DFT results

Ca6Mg20In3H (R-3m), treated as non-magnetic by r²SCAN → heat of formation -0.2 eV/atom